First-principles data

We ran rev-vdW-DF2 on RuCp2 adsorbed on Ru(10-11) and found that its shortest bond from adsorbate C to surface Ru is 2.28 Å, its longest Ru-C bond length within the adsorbate is 2.24 Å and its longest C-C bond length within the adsorbate is 1.48 Å.